crystal; method; remark; density [g/cm³]
a-P₀.₀₅Se₀.₅₁S₀.₄₄; r2SCAN+rVV10; a learned potential made the glass; 3.19
a-Ge₀.₁₈Se₀.₂₄S₀.₅₈; r2SCAN+rVV10; a learned potential made the glass; 2.98